DFT results

Calculations on Y2SnSi2 [P4/mbm, #127] with DFT-r2SCAN yield a density of 5.26 g/cm³, a cohesive energy of 4.87 eV/atom and a states at Fermi level of 0.41 per eV per atom.
With DFT-PBEsol, we obtain for YMnH8 [Fm-3m, #225] a density of 4.08 g/cm³ and a states at Fermi level of 0.24 per eV per atom.
With r2SCAN+rVV10, we obtain for Rb3Sb2Br9 [P-3m1, #164] a density of 4.07 g/cm³, an energy above competing phases of 14 meV/atom and a cohesive energy of 2.80 eV/atom.
With DFT-r2SCAN, we obtain for YAgO2 [R-3m, #166] a density of 5.76 g/cm³, an energy above competing phases of -6 meV/atom and a cohesive energy of 5.65 eV/atom.
Calculations on TlAsTe2 [R-3m] with DFT-r2SCAN yield a density of 7.16 g/cm³ and an energy above competing phases of 27 meV/atom.
Calculations on LaSbTe [Pnma, #62] with r2SCAN+D4 yield a density of 6.84 g/cm³, an energy above competing phases of -95 meV/atom and a states at Fermi level of 0.05 per eV per atom.
With DFT-PBEsol, we obtain for Sr2InGe2 [P4/mbm] a density of 5.47 g/cm³ and a states at Fermi level of 0.46 per eV per atom.
With DFT-r2SCAN, we obtain for U4NiGa12 [Im-3m, #229] a density of 9.78 g/cm³, an energy above competing phases of -26 meV/atom, a cohesive energy of 4.00 eV/atom and a states at Fermi level of 0.37 per eV per atom.
With r2SCAN+rVV10, we obtain for monoclinic CsSnCl3 a density of 3.59 g/cm³, an energy above competing phases of -15 meV/atom and a cohesive energy of 3.36 eV/atom. Experiment gives it a density of 3.46 g/cm³ (monoclinic, single crystal, X-ray density).
With DFT-r2SCAN, we obtain for Mg2NCl [I-42d, #122] a density of 2.31 g/cm³ and a cohesive energy of 3.65 eV/atom.
Calculations on Pb3GeS4 [Pm-3m] with DFT-r2SCAN yield a density of 6.77 g/cm³, an energy above competing phases of 118 meV/atom and a cohesive energy of 3.49 eV/atom.
With r2SCAN+rVV10, we obtain for TlSrBiCl6 [P3, #143] a density of 5.04 g/cm³ and a cohesive energy of 3.44 eV/atom.
Calculations on W18BeAl2Si3 [Pmmm, #47] with DFT-r2SCAN yield a density of 16.03 g/cm³, a cohesive energy of 7.07 eV/atom and a states at Fermi level of 0.403 per eV per atom.
With r2SCAN+rVV10, we obtain for Na2WO4 [C2/c, #15] a density of 5.58 g/cm³ and a cohesive energy of 5.48 eV/atom.
With DFT-r2SCAN, we obtain for LaFeRuGe2 [I-4m2, #119] a density of 7.94 g/cm³, a cohesive energy of 5.09 eV/atom and a states at Fermi level of 0.498 per eV per atom.
With r2SCAN+rVV10, we obtain for BaPb3S4 [R3m] a density of 6.48 g/cm³ and a cohesive energy of 4.08 eV/atom.
With DFT-r2SCAN, we obtain for Ca6GeN2Se [Cmmm, #65] a density of 3.22 g/cm³, an energy above competing phases of -41 meV/atom and a cohesive energy of 4.07 eV/atom.
With r2SCAN+rVV10, we obtain for Li5NBr2 [Immm, #71] a density of 2.56 g/cm³, an energy above competing phases of -12 meV/atom and a cohesive energy of 3.10 eV/atom.
With DFT-r2SCAN, we obtain for CaMg2GaN3 [P63/mmc, #194] a density of 3.78 g/cm³, an energy above competing phases of 98 meV/atom and a cohesive energy of 4.05 eV/atom.
Calculations on Pd6SnPo2 [I4mm] with DFT-r2SCAN yield a density of 10.99 g/cm³, an energy above competing phases of 4 meV/atom, a cohesive energy of 3.93 eV/atom and a states at Fermi level of 0.40 per eV per atom.
Calculations on MgSiN2 [Pmc21, #26] with DFT-r2SCAN yield a density of 3.16 g/cm³ and a cohesive energy of 5.29 eV/atom. As measured, MgSiN2 (Pna21) has a density of 3140 kg/m³ (ceramic, 300 K).
Calculations on Ba3ReN4I [P21/m, #11] with r2SCAN+rVV10 yield a density of 6.11 g/cm³, an energy above competing phases of -137 meV/atom and a cohesive energy of 5.19 eV/atom.
With DFT-r2SCAN, we obtain for BiHg3S4Cl [P63mc] a density of 6.92 g/cm³, an energy above competing phases of 56 meV/atom and a cohesive energy of 2.23 eV/atom.
With r2SCAN+rVV10, we obtain for A15 Ta3Si [Pm-3n] a density of 14.43 g/cm³, an energy above competing phases of 177 meV/atom, a cohesive energy of 7.77 eV/atom and a states at Fermi level of 1.13 per eV per atom. Experiment gives Ta3Si (PTi3 type, P42/n) a density of 14.11 g/cm³.
With DFT-r2SCAN, we obtain for Ca2(HF)2(AsF6)(HF2)2F [P4322] a density of 3.02 g/cm³, an energy above competing phases of -2 meV/atom and a cohesive energy of 4.04 eV/atom.
Calculations on K5Sn2Bi2H3 [P3m1, #156] with rev-vdW-DF2 yield a density of 3.79 g/cm³.
Calculations on Dy2Tl5In [Amm2, #38] with DFT-r2SCAN yield a density of 11.61 g/cm³, an energy above competing phases of 69 meV/atom and a states at Fermi level of 0.41 per eV per atom.
With r2SCAN+rVV10, we obtain for La2MgGe2 [P4/mbm, #127] a density of 5.75 g/cm³, an energy above competing phases of -30 meV/atom, a cohesive energy of 4.54 eV/atom and a states at Fermi level of 0.34 per eV per atom.
With r2SCAN+D4, we obtain for ZrRhBi [F-43m] a density of 10.26 g/cm³ and an energy above competing phases of -231 meV/atom.
With DFT-r2SCAN, we obtain for LiMgIn2 [Pmm2, #25] a density of 5.07 g/cm³, an energy above competing phases of 24 meV/atom, a cohesive energy of 2.26 eV/atom and a states at Fermi level of 0.29 per eV per atom.
With DFT-r2SCAN, we obtain for BaTcRuB2 [I-4m2, #119] a density of 6.44 g/cm³, a cohesive energy of 5.65 eV/atom and a states at Fermi level of 0.561 per eV per atom.
Calculations on Na2SiOTe2 [P21] with DFT-r2SCAN yield a density of 3.62 g/cm³ and a cohesive energy of 3.72 eV/atom.